Formula; Space group; Method; CIELAB lightness; a* (CIELAB colour); CIELAB b*; C* value in CIELAB color space
tetragonal BiSn₅Sb₄; I4/mmm; r2SCAN+rVV10; 94; 0.00; -1; 1
tetragonal CuRuHf₄; P4/mmm; r2SCAN meta-GGA; 76; 2; -1; 2